First-principles data

Within LDA, ordered TiS0.5Se0.5Te (#156) is found to have a volume of 21.9 Å^3/atom.
ScAl2CNO (#166) (-3% uniaxial strain along [11-20]) was studied in GGA-PBEsol, where its E_strain equals 10.18 meV/atom and its σ (uniaxial, tension positive) equals -9.785 GPa.